* La6HfSc2 (space group C2/m), C2/m order with 67% unlike pairs: r2SCAN-L computed band gap 0.00 eV
* ordered Ta2Al0.5Ga0.5 (space group Cmmm): PET-OMat-S (machine-learned potential) formation energy -0.13 eV/atom
* Fr2PdF5 (space group P4/mmm), -1% (001) biaxial strain: DFT-PBEsol density of states within about 0.2 eV of the Fermi level 0.072 states/eV per atom, energy relative to the unstrained cell 1.028 meV/atom, mean in-plane stress, positive in tension -0.390 GPa
* Pt3Ag2Cu2 (space group C2/m): DFT (r2SCAN) (remark: without LO-TO splitting) highest zone-center phonon frequency 192 cm-1
* Zn2PbSe4 (space group I-42m): SevenNet-0 (machine-learned potential) volume 27.1 Å³/atom
* PdTe5 (space group Cmmm): DFT (r2SCAN) formation energy -0.13 eV/atom
* NbWMo2Rh2 (space group Imm2): DFT (r2SCAN) density of states within about 0.2 eV of the Fermi level 0.830 states/eV per atom
* La2Pt4InPb3 (space group P-4m2): PET-MAD-S 1.6 (machine-learned potential) lowest optical phonon at the zone centre (negative if imaginary) -54.37 cm⁻¹
* orthorhombic tridymite (SiO2) (space group C222_1), [001]–[100] shear strain: +3.6%: GLLB-SC (remark: doubtful) hole mass (harmonic mean over directions) 2.788 m_e
* LiMgAsO4 (space group I-4): SevenNet-0 (machine-learned potential) volume 13.7 Å³/atom
* Fe3Co3Pd2 (space group Fmmm): SevenNet-l3i5 (machine-learned potential) lowest optical phonon at the zone centre (negative if imaginary) -109.6 cm⁻¹
* ScS4 (space group P4/mcc): DFT (r2SCAN) elastic constant C44 21.59 GPa, Poisson's ratio (Hill average) 0.232, longitudinal speed of sound in a polycrystal 5.912 km/s, transverse speed of sound in a polycrystal 3.491 km/s, elastic Debye temperature 422.7 K
* VRh8 (space group I4/mmm): hybrid DFT (HSE06) (remark: doubtful: it includes the strain energy of another functional's geometry) formation energy -0.23 eV/atom
* Bi2SSe2 (space group C2/m): DFT-PBEsol volume 29.1 Å³/atom
* IrRu8 (space group I4/mmm): DFT (LDA) (remark: doubtful: it includes the strain energy of another functional's geometry) formation energy 0.09 eV/atom
* RaSr2Cd6As6 (space group P-31m): PET-MAD-S 1.6 (machine-learned potential) formation energy -0.74 eV/atom